DFT-PBE predicts that MgZnTe$_2$ (space group P$\bar{4}$m2) (remark: doubtful: it includes the strain energy of another functional's geometry) has a ΔH$_{mix}$ relative to ZnTe (F$\bar{4}$3m) and MgTe (F$\bar{4}$3m) of 16.80 meV/atom.